First-principles data

[GFN1-xTB (tight binding)] NbPtS3Se (space group Pm) (remark: doubtful: it relaxed to a cell whose proportions differ from the given one's by over 8%): volume = 17.1 Å^3/atom
[PET-OMat-S (machine-learned potential)] VFeRhPt (space group Pmmm): bulk modulus B = 131 GPa
[DFT-PBEsol] rubidium hexafluorotantalate (RbTaF6) (space group Fm-3m): bulk modulus B = 13 GPa
[DFT-HSE06] Cs2AcLaSe4 (space group P2/m): theoretical band gap = 3.06 eV
[DFT-r2SCAN] low-cristobalite AlPO4 (space group C2221): static ε_r = 3.8; vs lab value: AlPO4 (phase not stated): static permittivity 3 (microwave dielectric ceramic)
[PET-OMat-S (machine-learned potential)] Ba2PI (space group P-3m1): c44 = 9.04 GPa, ν (Hill average) = 0.282, v_L (polycrystal) = 2.964 km/s, v_t (polycrystal) = 1.632 km/s, θ_D from elastic constants = 156.8 K
[DFT-HSE06] BaNiSn3 (space group I4mm): wavenumber of the lowest-lying optical phonon at the Brillouin zone centre (negative if imaginary) = 75.52 cm^-1
[DFT-PBEsol] Zn3Cd3SeTe5 (space group P3m1) (remark: doubtful: the gap is so narrow that the bands may be inverted): hole effective mass (harmonic mean over directions) = 0.170 m₀
[DFT-r2SCAN] Ag2PtF6 (space group R-3), +2.25% [1-100]/[0001] shear strain: mean distance to the closest neighbouring atom = 2.054 Å, minimum distance from Ag to its nearest neighbors = 2.429 Å, largest Ag–ligand distance in the first coordination shell = 2.646 Å
[DFT-r2SCAN] MgFeF6 (space group R-3) (remark: doubtful: two programs disagree under PBEsol): density of states N(E) averaged over approximately E_F ± 0.2 eV = 0.611 states/eV per atom, spin polarization around the Fermi energy = 100 %
[DFT-r2SCAN] Rb2AgZrOF5 (space group I4mm), at the lattice parameters of Rb2NaZrOF5 (remark: without LO-TO splitting): top zone-centre optical mode = 793 cm^-1
[PET-OMat-S (machine-learned potential)] BaRhNiGa2 (space group I-4m2): formation energy from the elements = -0.45 eV atom⁻¹